## silver scandium indium oxide Ag2ScInO4 in P-3m1, No. 164
DFT (r2SCAN) results
calculated direct gap Eg^dir: 2.06 eV

## Sr2Ag2TeSeF2 in P4mm
DFT (r2SCAN) results
√⟨u_c²⟩ of Se at 298 K: 0.106 Å
root-mean-square displacement of selenium perpendicular to the c axis at 298 K: 0.103 Å
√⟨u_c²⟩ of F at 298 K: 0.113 Å
root-mean-square displacement of fluorine perpendicular to the c axis at 298 K: 0.106 Å

## Ba5SeS4 in Immm, No. 71, electron transport
r2SCAN+SOC results
peak relaxation-time-normalized power factor at 300 K: 9.8 ×10¹⁰ W/(m K² s)
peak relaxation-time-normalized power factor at 600 K: 29 ×10¹⁰ W/(m K² s)
peak relaxation-time-normalized power factor at 900 K: 52 ×10¹⁰ W/(m K² s)

## inverse spinel MgGa2O4 in Imma, No. 74, at T = 300 K
DFT (r2SCAN) results
third-order force as a percentage of the second-order force for classical thermal displacements: 16
percentage of the inverse lifetime of heat-carrying phonons due to four-phonon collisions: 3
coherences' conductivity κC as a percentage of total lattice thermal conductivity: 1

## gallium telluride Ga7Te10 in R32, No. 155, at T = 600 K
r2SCAN+rVV10 results
lattice thermal conductivity (κl) along [100]: 0.54 W m⁻¹ K⁻¹
lattice thermal conductivity κl in the b direction: 0.54 W m⁻¹ K⁻¹
c-axis phonon thermal conductivity kph: 0.77 W m⁻¹ K⁻¹

## LiVP2O7 in P21, at 600 K
r2SCAN+U results
frequency below which phonons contribute 50% of κL in 100 nm grains: 70 cm-1
frequency below which phonons contribute 90% of κL in 100 nm grains: 241 cm-1

## Ni3VO4(AsO4) in C2/m, No. 12, at T = 300 K
r2SCAN+U results
lattice thermal conductivity (κl) along [100]: 11 W m⁻¹ K⁻¹
lattice thermal conductivity κl in the b direction: 13 W m⁻¹ K⁻¹
c-axis phonon thermal conductivity kph: 14 W m⁻¹ K⁻¹

## delafossite CuInO2 in R-3m, holes
PBEsol on HSE06 bands results
remark: The power factor isn't converged with the carriers' mesh of wavevectors
total density-of-states effective mass at 300 K: 9.6 m0
band-edge effective density of states at T = 300 K: 75 ×10¹⁹ per cm³
S (model, 1e18 cm⁻³, 300 K): 700 μV K⁻¹
highest model-predicted power factor (PF) at 300 K: 21 μW/(cm K²)
ε∞: 4.80
static dielectric constant ε0: 8.2